We ran harmonic transition-state theory on RPBE//rev-vdW-DF2 on the reaction Ru(CH2CHCHCH2)(PhEt)* → Ru(PhEt)* + CH2CHCHCH2* on Ru(0001) precovered with 7.5 H per nm² (1.59 nm² cell, PhEt: ethylbenzene) (remark: the barrier may be far too high, as the path may not begin at the reactant's lowest pose; DFT didn't follow the whole path; may be too fast, as any rise to the separated fragments isn't counted) and found that its 200 °C forward rate constant, log10(k/s⁻¹) is -1.1, its 300 °C forward rate constant, log10(k/s⁻¹) is 1.3, its 400 °C forward rate constant, log10(k/s⁻¹) is 3.0 and its log10 of the reactive uptake coefficient at 300 °C, excluding site blocking by the layer is -14.6.